Calculated properties

## clean RuAl(110) slab, surface Ru atom (bonded to 6 Al and 4 Ru, and to S of the adsorbate; 0.1 Å above the adsorbate-free surface's top heavy atom; one of 2 alike) beside intact adsorbed H2S, θ = 1.00 nm⁻²
r2SCAN+rVV10 results
remark: at best metastable, as a reacted form is lower
minimum Ru–Al bond length: 2.58 angstrom
maximum bond distance r_max(Ru–Al): 2.70 angstrom
shortest Ru–Ru bond length: 2.92 angstrom
longest Ru-Ru bond distance: 3.07 angstrom
surface–adsorbate Ru–S bond length: 2.31 angstrom